Simulation summary

amorphous oxide with a metal composition of In:Ga:Zn = 1:1:4, Zn atom (bonded to 4 O; 2.73 Å from the defect) at interstitial H (charge +1; as a hydroxyl; nearest metals Zn at 2.4 Å, Ga at 2.5 Å, Zn at 2.7 Å, Zn at 2.7 Å and Zn at 2.7 Å)
functional: LAK on r²SCAN geometries
remark: such values missed their lab check; a learned potential made the glass; includes a lasting rearrangement of the glass
C_Q(⁶⁷Zn): 27.4 MHz

Cu$_2$O(100) model of the Cu native oxide, with 5.6 bridging OH sites per nm², inhibitor layer of acetylacetone (enol) (bound by Hacac + OH* → C5H7O2* + H2O), 1.43 nm² of surface per supercell
functional: rev-vdW-DF2//r²SCAN+rVV10
remark: r2SCAN+rVV10 missed its lab check on layers' densities and losses
areal density at saturation (limit: no sites left, or further molecules bound more than 0.5 eV less strongly than the first): 2.8 molecules per nm²

PdAl in P2$_1$3, Pd–Al vacancy pair
functional: RPBE + transition-state theory with r²SCAN vibrations
remark: the same calculation in r2SCAN missed its lab check on diffusion in compounds
log10(D$_{defect}$ / cm² s⁻¹) at 300 °C: -9.3

the aqueous equilibrium [MnO2(OH)2] ⇌ [MnO3(OH)]⁻ + H⁺
functional: PBE0-D3(BJ)/SMD//B3LYP-D4 with 12 explicit outer waters
remark: the same calculation in ωB97M-V/SMD missed its lab check; the method's mean absolute error on like measurements is 2.2 log units; a relaxation didn't converge
acid dissociation constant (pKa) at 25 °C: 0.9

amorphous oxide with a metal composition of In:Ga:Zn = 5:1:3, O atom (bonded to 3 In and 1 Zn; 2.98 Å from the defect) at an O vacancy holding one H (charge +1; as H on metal; the missing O was bonded to 2 In, 1 Ga and 1 Zn; nearest metals In at 2.0 Å, In at 2.2 Å, Zn at 2.5 Å, Ga at 2.8 Å and Zn at 3.6 Å)
functional: LAK on r²SCAN geometries
remark: such values missed their lab check; a learned potential made the glass; the structure isn't a minimum in HSE06; the sign means little, as η is near 1
nuclear quadrupole coupling constant C_Q of ¹⁷O: 1.27 MHz

amorphous oxide with a metal composition of In:Ga:Zn = 2:1:1, In atom (neighbours O at 2.06, 2.16, 2.17 and 2.21 Å; H at 1.78 Å; nearest metal Zn at 3.09 Å; 1.78 Å from the defect) at interstitial H (charge -1; as H on metal; nearest metals In at 1.8 Å, In at 2.3 Å, Zn at 2.4 Å, Zn at 3.0 Å and Zn at 3.1 Å)
functional: LAK on r²SCAN geometries
remark: such values missed their lab check, which had only other elements; a learned potential made the glass; usually not the lowest form at this charge
C_Q (e²qQ/h) of ¹¹⁵In: 196 MHz
quadrupole asymmetry parameter η: 0.71

gas-phase dissociative ionization e⁻ + Sn(dmamp)2 → Sn(dmamp)⁺ + dmamp + 2 e⁻, dmamp: 1-dimethylamino-2-methyl-2-propoxo
functional: ωB97M-V//ωB97X-D3(BJ)
remark: not checked against measurements
thermochemical threshold at 0 K: 9.41 eV

the reaction Ti(HCl)(NH)Cl3* → Ti(NH)Cl3* + HCl* on N/Ti-terminated TiN(100)
functional: r²SCAN+rVV10//rev-vdW-DF2
remark: the same calculation in rev-vdW-DF2 missed its lab check; freeing the products takes more than this barrier; only an estimate, as no saddle converged; a reactant or product has no intact minimum
transition-state energy relative to the adsorbed reactant: 0.20 eV

monoclinic hafnium oxide in P2$_1$/c, tantalum interstitial defect (Ta$_{\mathrm{i}}$), total magnetic moment 1 μB for q = +4 and 0 μB for q = +3
functional: DD-r²SCAN
remark: the spin is unsure; an unsure charge correction
(4+/3+) transition level above the valence band: 3.61 eV
(4+/3+) transition level below the conduction band: 2.97 eV

C14 ScOs$_2$, (10$\bar{1}$0) single crystal, in-plane transport perpendicular to [$\bar{1}$2$\bar{1}$0], fully diffuse surface scattering (p = 0)
functional: r²SCAN + a Boltzmann size-effect model
remark: not checked against measurements; its bulk resistivity comes from a calculation that missed its lab check; the mean free path is too short for Boltzmann transport to be reliable
electrical resistivity as a 5 nm thin film at 295 K: 39.4 uOhm cm
electrical resistivity as a 10 nm thin film at 295 K: 37.9 uOhm cm
electrical resistivity as a 20 nm thin film at 295 K: 37.1 uOhm cm

4H-silicon carbide, chromium substitutional on silicon (Cr$_{\mathrm{Si}}$), 4H polytype, charge -1, spin 3/2, on the quasi-cubic site of Si, about Cs symmetry, nucleus: Si with 4 C at 1.86 to 1.91 Å, 3.13 Å from the atom with the most spin
functional: r²SCAN on HSE06 geometries
remark: the isotropic part lacks core polarization
isotropic hyperfine constant a(²⁹Si): -14.5 MHz
anisotropic ²⁹Si hyperfine constant b (A∥ = a + 2b): -0.77 MHz

reaction Mo(CH2CHCH2)4(g) + (CH3)2NNH2(g) → Mo(s) + 11/3 CH3CHCH2(g) + CH3NCH2(g) + HCN(g)
functional: ωB97M-V with measured sublimation enthalpies
remark: this method missed its lab check
heat of reaction at 298 K (ΔH): -1.65 eV

gaseous (CH3)2CHNCHN
functional: ωB97M-V//ωB97X-D3(BJ)
remark: not checked against measurements
adiabatic ionization energy (rearranged cation): 6.30 eV

a 2-atom Co cluster on α-cristobalite SiO2(101) with 4.9 Si-CH3 per nm², lowest form found, unreacted with the surface
functional: r²SCAN+rVV10
remark: this method missed its lab check; rests on an intact structure that is metastable against reacting with the surface
energy released per atom when isolated adatoms aggregate into the cluster (positive if exothermic): 0.93 eV
energy to remove one atom from the cluster as an isolated adatom: 1.87 eV
average binding energy per atom of the supported cluster, free-atom reference (positive = bound): 1.48 eV

Rh(111) clean surface, reaction WCl5 → WCl4* + Cl* (dissociative adsorption), slab model with a 0.99 nm² lateral cell
functional: r²SCAN+rVV10
remark: r2SCAN+rVV10's magnetism here may be an artefact
ΔZPE‡ (transition state minus adsorbed state): -0.01 eV
ZPE(TS) − ZPE(separated reactants): 0.02 eV
ΔZPE_ads before reaction: 0.03 eV
change in zero-point energy from the separated reactants to the product: 0.02 eV

B-doped stepped Ir(211) (one dopant atom on the Ir site 2.2 Å below the surface), structural relaxation displaces boron from the site
functional: BEEF-vdW on rescaled rev-vdW-DF2 geometries
remark: the same calculation in rev-vdW-DF2 missed its lab check on pure metals; metastable, as the impurity lies over 1 eV lower away from the site
formation energy of substitutional B at the Ir site relative to BH$_3$(g) − 3/2 H$_2$(g) and Ir(s): 0.08 eV
ΔE$_{seg}$ (this site minus the equivalent site at 4.6 Å depth): -0.64 eV